With r²SCAN, we obtain for tetragonal Mg1 Ni8 (space group I4/mmm, no. 139) a net magnetization of 0.5 μB/atom. Calculations on monoclinic Fe3 Li2 O8 Os1 (space group Cc, no. 9) with r2SCAN+U yield a mass per unit volume of 5.70 g/cm^3 and a formation energy ΔEcp relative to the most competing phases of 54 meV atom⁻¹.